Computed values

Task: estimate the r²SCAN result for crystalline Os3Ta on amorphous HfO2 with 2 O/nm² between them (remark: a learned potential made the glass; this method failed its lab check).
Answer: eWF 4.657 eV

Q: What does r²SCAN give for the amorphous ZrO2/HfMo interface (remark: a learned potential made the glass; this method failed a lab check: effective work function on HfO₂)?
A: The eWF is 3.737 eV.

Task: estimate the r²SCAN result for largely disordered Sr3Nb on amorphous HfSiO4 with 7 O/nm² between them (remark: a learned potential made the glass; this method failed its lab check).
Answer: eWF 3.657 eV

Task: estimate the r²SCAN result for crystalline TiV on amorphous ZrO2 (remark: a learned potential made the glass; this method failed its lab check).
Answer: eWF 3.626 eV

Task: estimate the r²SCAN result for Cu3Mn on amorphous HfO2 (remark: a learned potential made the glass; this method failed a lab check: effective work function on HfO₂).
Answer: eWF 3.898 eV

Task: estimate the r²SCAN result for crystalline ScTiN2 on amorphous HfO2 with 2 O/nm² between them (remark: a learned potential made the glass; this method failed its lab check).
Answer: eWF 4.332 eV

Task: estimate the r²SCAN result for CdIr on amorphous ZrO2 (remark: a learned potential made the glass; this method failed a lab check: effective work function on HfO₂).
Answer: eWF 3.953 eV

Task: estimate the r²SCAN result for the amorphous ZrO2/BeZn interface (remark: a learned potential made the glass; this method failed a lab check: effective work function on HfO₂).
Answer: eWF 3.732 eV

Q: What does r²SCAN give for BiCd on amorphous Al2O3 (remark: a learned potential made the glass; this method failed a lab check: effective work function on HfO₂)?
A: The eWF is 4.090 eV.

Q: What does r²SCAN give for the amorphous HfO2/Nb3Mn interface (remark: a learned potential made the glass; this method failed a lab check: effective work function on HfO₂)?
A: The eWF is 3.779 eV.

Task: estimate the r²SCAN result for the amorphous Al2O3/Mn3W interface (remark: a learned potential made the glass; this method failed a lab check: effective work function on HfO₂).
Answer: eWF 4.181 eV

Q: What does r²SCAN give for the amorphous ZrO2/PtV interface (remark: a learned potential made the glass; this method failed a lab check: effective work function on HfO₂)?
A: The eWF is 4.302 eV.

Q: What does r²SCAN give for the amorphous Al2O3/Ga3Ta interface (remark: a learned potential made the glass; this method failed a lab check: effective work function on HfO₂)?
A: The eWF is 3.940 eV.

Task: estimate the r²SCAN result for crystalline WN on amorphous ZrO2 with 7 O/nm² between them (remark: a learned potential made the glass; this method failed its lab check).
Answer: eWF 5.094 eV

Q: What does r²SCAN give for Co3Zr on amorphous Al2O3 (remark: a learned potential made the glass; this method failed a lab check: effective work function on HfO₂)?
A: The eWF is 3.892 eV.

Task: estimate the r²SCAN result for the amorphous HfSiO4/crystalline Nb3Au interface (remark: a learned potential made the glass; this method failed its lab check).
Answer: eWF 4.176 eV